First-principles data

a-Si3N4 surface bearing 4.3 NH2 groups and 4.3 NH groups per nm², reaction N-H* + Ru(tmm)(CO)3 → N-Ru(CO)3(tmm·H)* (Ru(tmm)(CO)3 = tricarbonyl(trimethylenemethane)ruthenium) at a full inhibitor layer of trichloro(propyl)silane (bound by Si(nPr)Cl3 + H* → SiC3H7Cl2* + HCl; 2.6 per nm²), less one molecule per cell,, simulation cell cross-section 1.16 nm²
functional: HSE06-D3(BJ)//r2SCAN+rVV10
remark: not checked against measurements; from a constrained structure, not a true saddle; its edge-sharing tetrahedra may be unusually reactive; one patch of a glass that a learned potential made; the slab has a lower form; the true top may be higher
transition-state energy relative to the separated reactants: 1.10 eV
energy barrier with respect to the adsorbed state: 1.64 eV
inhibitor-induced shift in transition-state energy (inhibited minus uninhibited surface, each at its best site): 0.75 eV

clean (0001) facet of Ru, reaction HBpin → B(pin)* + H* (HBpin = pinacolborane), simulation cell cross-section 1.01 nm²
functional: rev-vdW-DF2//r2SCAN+rVV10
remark: r2SCAN+rVV10 missed its lab check on barriers; a higher saddle may lie on the way
transition-state energy relative to the separated reactants: -1.52 eV
maximum barrier from a local minimum on the reaction path: 0.03 eV

a-Al2O3 with a surface OH coverage of 7.2 per nm², reaction O-H* + Ru(EtCp)2 → O-Ru(EtCp)* + EtCpH (Ru(EtCp)2 = bis(ethylcyclopentadienyl)ruthenium) at a full inhibitor layer of (dimethylamino)trimethylsilane (bound by SiMe3(NMe2) + H* → SiC3H9* + C2H7N; 2.7 per nm²), simulation cell cross-section 1.11 nm²
functional: ωB97M-V//r2SCAN+rVV10
remark: not checked against measurements; a higher saddle may lie on the way; from a constrained structure, not a true saddle; one patch of a glass that a learned potential made; the slab has a lower form
transition-state energy relative to the separated reactants: 2.70 eV
energy barrier with respect to the adsorbed state: 3.58 eV
inhibitor-induced shift in transition-state energy (inhibited minus uninhibited surface, each at its best site): 1.67 eV

a-SiO2 with a surface OH coverage of 4.1 per nm², reaction O-H* + Mo(C6H6)2 → O-Mo(C6H6)(C6H6·H)* at a full inhibitor layer of (dimethylamino)trimethylsilane (bound by SiMe3(NMe2) + H* → SiC3H9* + C2H7N; 2.8 per nm²), less one molecule per cell,, simulation cell cross-section 1.45 nm²
functional: optB88-vdW//r2SCAN+rVV10
remark: not checked against measurements; a structure isn't fully relaxed; one patch of a glass that a learned potential made; the slab has a lower form
transition-state energy relative to the separated reactants: 1.17 eV
inhibitor-induced shift in transition-state energy (inhibited minus uninhibited surface, each at its best site): 1.58 eV
energy change of reaction from isolated reactants to adsorbed products: -0.26 eV

clean (110) facet of W, reaction HfCp(NMe2)3 → C11H22HfN3* + H* (by C-H scission; HfCp(NMe2)3 = (cyclopentadienyl)tris(dimethylamido)hafnium) at a full inhibitor layer of butylamine (bound by BuNH2 → C4H10N* + ½ H2; 6.1 per nm²), less one molecule per cell,, simulation cell cross-section 1.48 nm²
functional: optB88-vdW//r2SCAN+rVV10
remark: not checked against measurements; from a constrained structure, not a true saddle; the inhibitors move aside, over an unknown barrier
transition-state energy relative to the separated reactants: 5.01 eV
energy barrier with respect to the adsorbed state: 5.96 eV
inhibitor-induced shift in transition-state energy (inhibited minus uninhibited surface, each at its best site): 7.53 eV

fluorosilicate glass (SiOF) with 7% F (modelled as Si36F8O68), reaction Si-O + H2O → Si-OH + H-O of one molecule with one Si-O bond, mean over 3 typical bonds
functional: rev-vdW-DF2 on r2SCAN+rVV10 geometries
remark: barely checked against measurements; the glass is a bond-switching model; probably about 0.2 eV too low, to judge by coupled cluster on molecules
energy of the transition state with respect to the separated reactants (free molecule and glass): 1.33 eV
barrier to reaction from the molecule's energetically most favourable state beside the bond: 1.46 eV

(010) surface of fluorinated β-Ga2O3, 11.6 F atoms/nm², ligand transfer F* + Al(C2H5)3 → C2H5* + AlF(C2H5)2, which hands C2H5 to a top Ga atom (originally bonded to 3 F and 2 O), 1.37 nm^2 surface supercell
functional: r2SCAN+rVV10
remark: this method missed its lab check on barriers; the saddle may be that of another motion; the surface is metastable, as it has a lower form
transition-state energy relative to the separated reactants: -2.48 eV
E_a,rev (from the adsorbed products): 0.69 eV
highest overall barrier between any state and a later state, with the desorption step counted: 1.95 eV

clean TiN(100) surface, reaction Hf(NMe2)4 → C8H23HfN4* + H* (by C-H scission, on the surface's metal atoms; Hf(NMe2)4 = tetrakis(dimethylamido)hafnium) at a full inhibitor layer of butanethiol (bound by BuSH → C4H9S* + ½ H2; 5.6 per nm²), simulation cell cross-section 1.78 nm²
functional: r2SCAN+rVV10
remark: not checked against measurements; from a constrained structure, not a true saddle; the inhibitors move aside, over an unknown barrier; the reference layer relaxed to a lower form
transition-state energy relative to the separated reactants: 4.96 eV
inhibitor-induced shift in transition-state energy (inhibited minus uninhibited surface, each at its best site): 7.03 eV